Calculated properties

compound; space group; system; theory; remark; result
tetragonal Zr₂VSb; P4/mmm, #123; on the lattice of Zr2NbSb; SOGGA; -; "mean density of states in a window of roughly ±0.2 eV centred on EF 0.804 states/eV per atom; mean carrier speed at the Fermi energy 2.997 10⁵ m/s"
rhombohedral ordered Sn₀.₃₇₅Ge₀.₃₇₅Si₀.₂₅; R3m, #160; -; vdW-DF; -; mean density of states in a window of roughly ±0.2 eV centred on EF 0.106 states/eV per atom
orthorhombic HfNb₂P; Cmcm, #63; at 15 GPa; PBEsol; -; mean density of states in a window of roughly ±0.2 eV centred on EF 0.473 states/eV per atom
tetragonal TiMo₄Ge₃; I4/mmm, #139; -; r2SCAN; -; "mean density of states in a window of roughly ±0.2 eV centred on EF 0.772 states/eV per atom; modulus of rigidity (Hill average) 60.69 GPa; E_Hill 164.2 GPa; C11 313.1 GPa; C12 55.55 GPa; C13 175.0 GPa"
orthorhombic WAu₃; Pmmn, #59; -; LAK; -; mean density of states in a window of roughly ±0.2 eV centred on EF 1.010 states/eV per atom
AuIn; P4/mmm; -; LDA; -; "mean density of states in a window of roughly ±0.2 eV centred on EF 0.365 states/eV per atom; mean carrier speed at the Fermi energy 11.30 10⁵ m/s"
tetragonal CrPt₆Tl; P4/mmm, #123; -; WC; -; "mean density of states in a window of roughly ±0.2 eV centred on EF 1.098 states/eV per atom; spin polarization near the Fermi level 45.97 %; highest spin moment of any atom 2.297 Bohr magnetons; MAE (positive for easy axis) -0.098 meV atom⁻¹; Ku -1.017 MJ/m³; orbital moment m_orb of the most strongly magnetic element 0.151 Bohr magnetons"
Zr6SnBi2; P-62m; -; mBEEF; -; mean density of states in a window of roughly ±0.2 eV centred on EF 0.420 states/eV per atom
B20 PtAl; P213; -1.6% uniaxial strain along [001]; WC; -; mean density of states in a window of roughly ±0.2 eV centred on EF 0.203 states/eV per atom
orthorhombic MnAsSiO; Pmma, #51; -; MS-B86bl; not the ground state; "mean density of states in a window of roughly ±0.2 eV centred on EF 0.410 states/eV per atom; spin polarization near the Fermi level 17.67 %; highest spin moment of any atom 3.296 Bohr magnetons"
tetragonal RuIrNi₃Al₅; P4mm, #99; -; PBEsol; -; mean density of states in a window of roughly ±0.2 eV centred on EF 0.437 states/eV per atom
orthorhombic TaS₂; Fmm2, #42; on the lattice of CrS2; vdW-DF-cx; -; "mean density of states in a window of roughly ±0.2 eV centred on EF 0.847 states/eV per atom; mean carrier speed at the Fermi energy 2.551 10⁵ m/s"
Rh8Au; I4/mmm; on the lattice of Rh8Ni; PBEsol; -; mean density of states in a window of roughly ±0.2 eV centred on EF 1.421 states/eV per atom
cubic LiPtNiGa; F4̄3m, #216; -; LDA; -; "mean density of states in a window of roughly ±0.2 eV centred on EF 0.427 states/eV per atom; mean carrier speed at the Fermi energy 5.505 10⁵ m/s"
NiCuAl2; Cmme; -; PBEsol; -; mean density of states in a window of roughly ±0.2 eV centred on EF 0.308 states/eV per atom
monoclinic Ba₂SnIn; Cm, #8; -; r2SCAN; -; "mean density of states in a window of roughly ±0.2 eV centred on EF 0.674 states/eV per atom; mean carrier speed at the Fermi energy 3.587 10⁵ m/s"
hexagonal LaCuP; P6₃/mmc, #194; -; PBEsol; -; "mean density of states in a window of roughly ±0.2 eV centred on EF 0.780 states/eV per atom; modulus of rigidity (Hill average) 68.13 GPa; E_Hill 168.6 GPa; C11 213.1 GPa; C12 67.58 GPa; C13 63.05 GPa"
monoclinic PdAuAg₂Sn₆; P2, #3; -; SCAN+rVV10; -; mean density of states in a window of roughly ±0.2 eV centred on EF 0.374 states/eV per atom
cubic Ir₇Co; Fm3̄m, #225; -; HSE03; -; "mean density of states in a window of roughly ±0.2 eV centred on EF 0.627 states/eV per atom; spin polarization near the Fermi level -8.00 %; modulus of rigidity (Hill average) 220.2 GPa; E_Hill 545.8 GPa; C11 570.9 GPa; C12 237.4 GPa"
hexagonal TiZr₈; P6/mmm, #191; -; PBEsol; -; "mean density of states in a window of roughly ±0.2 eV centred on EF 0.999 states/eV per atom; modulus of rigidity (Hill average) 46.85 GPa; E_Hill 122.1 GPa; C11 182.3 GPa; C12 78.48 GPa; C13 48.38 GPa"
AlB2-type ZrB₂; P6/mmm, #191; -; HSE06; -; mean density of states in a window of roughly ±0.2 eV centred on EF 0.082 states/eV per atom
trigonal Co₃Fe₂Pt; P3m1, #156; -; OFR2; -; "mean density of states in a window of roughly ±0.2 eV centred on EF 0.985 states/eV per atom; spin polarization near the Fermi level -68.74 %; highest spin moment of any atom 2.827 Bohr magnetons"
monoclinic Mn₂Ir; C2/m, #12; at 6 GPa; PBEsol; -; mean density of states in a window of roughly ±0.2 eV centred on EF 0.975 states/eV per atom
orthorhombic TaW₅Mo; Fmm2, #42; -; PBEsol; -; "mean density of states in a window of roughly ±0.2 eV centred on EF 0.412 states/eV per atom; modulus of rigidity (Hill average) 140.0 GPa; E_Hill 363.3 GPa; νH 0.298; longitudinal sound velocity vl (polycrystalline) 5.213 km s⁻¹; aggregate shear-wave velocity VS 2.798 km s⁻¹"
monoclinic Ba₄PtNi; C2/m, #12; on the lattice of Ba4PtPd; r2SCAN; -; mean density of states in a window of roughly ±0.2 eV centred on EF 0.519 states/eV per atom
CuPtPd4Au2; I4/mmm; -; LDA; -; mean density of states in a window of roughly ±0.2 eV centred on EF 1.005 states/eV per atom
tetragonal WF₄; I4/mmm, #139; -; TASK; -; mean density of states in a window of roughly ±0.2 eV centred on EF 0.786 states/eV per atom
CoCuAl; I4mm; -; LAK; -; "mean density of states in a window of roughly ±0.2 eV centred on EF 0.439 states/eV per atom; mean carrier speed at the Fermi energy 4.350 10⁵ m/s"
rock-salt GaP; -; -; WC; -; "mean density of states in a window of roughly ±0.2 eV centred on EF 0.526 states/eV per atom; mean carrier speed at the Fermi energy 8.373 10⁵ m/s"
rhombohedral AgSbTe₂; -; -; HSE06; -; "mean density of states in a window of roughly ±0.2 eV centred on EF 0.106 states/eV per atom; energy relative to the Cmmm phase -82.42 meV atom⁻¹"
MnFe5Co2; I4/mmm; -; WC; -; "mean density of states in a window of roughly ±0.2 eV centred on EF 0.925 states/eV per atom; spin polarization near the Fermi level 35.12 %; highest spin moment of any atom 2.376 Bohr magnetons"
tetragonal Mg₅Zr₄; I4/mmm, #139; +1% biaxial strain in the (110) plane; TASK; -; mean density of states in a window of roughly ±0.2 eV centred on EF 0.507 states/eV per atom